1. the reaction AlH2(N(CH3)2)* → AlH(N(CH3)2)* + H* on Al/Cu-terminated θ-CuAl2(101): rev-vdW-DF2 length of the breaking Al-H bond in the transition state 1.96 Å, magnitude of the imaginary frequency at the transition state in the rigid-slab approximation 232 cm⁻¹, net Bader charge of the adsorbate at the transition state -0.48 e, zero-point energy correction to the forward activation energy -0.06 eV